DFT (PBEsol) run on NaNbO3 (Pmc21), neutral O vacancy (site 1 of 4), 40-atom cell, from the pure elements (remark: doubtful: a label or description may not fit the structure that was computed) finished: formation energy E_f = 5.12 eV
optB88-vdW run on ordered In0.5Ga0.5LuO3 (C2/m, no. 12) finished: directional harmonic mean hole mass ⟨1/m_h*⟩⁻¹ = 1.087 m_e
hybrid DFT (HSE06) run on half-Heusler CoSnTa (F-43m, no. 216), point defect Pb_Sn, 1 of 8 replaced (remark: doubtful: it includes the strain energy of another functional's geometry) finished: ΔE_sub = 1.16 eV
optB88-vdW run on LuScS2Br2 (Pmm2), sheet, 1 layer (remark: doubtful) finished: electron affinity χ = 4.48 eV